When a freestanding (10$\bar{1}$0) thin film (t = 1.27 nm) of Ti (titanium) (P6$_3$/mmc) (thickness 10 atomic layers, two Ti-terminated surfaces, each cut 0.85 Å above the underlying layer, T = 300 K, I ∥ [1$\bar{2}$10]) is calculated with PBEsol on rescaled r2SCAN geometries (remark: not checked against measurements; functionals differ widely on its moments), the G$_{ball}$/W (ΔE$_F$ = -0.2 eV) is 10.0 G₀/nm, the G$_{ball}$/W (ΔE$_F$ = -0.1 eV) is 12.3 G₀/nm, the G$_{ball}$/W (ΔE$_F$ = +0.1 eV) is 13.7 G₀/nm and the G$_{ball}$/W (ΔE$_F$ = +0.2 eV) is 16.3 G₀/nm. We ran PBEsol + non-self-consistent spin-orbit coupling on rescaled r2SCAN geometries on a freestanding (010) thin film (t = 3.16 nm) of HfSi$_2$ (hafnium disilicide) (Cmcm) (slab of 21 atomic planes cleaved to leave Si 2.10 Å above the underlying Hf plane on each face, conduction along [100] at 300 K) (remark: not checked against measurements) and found that its ballistic electrical conductance per unit transverse length is 13.9 G₀/nm, its ballistic electrical conductance divided by cross-section area is 0.343 ×10¹⁵ S/m², its ballistic conductance per unit area relative to bulk is 0.930 and its CRTA conductivity divided by the bulk value at identical τ is 0.797.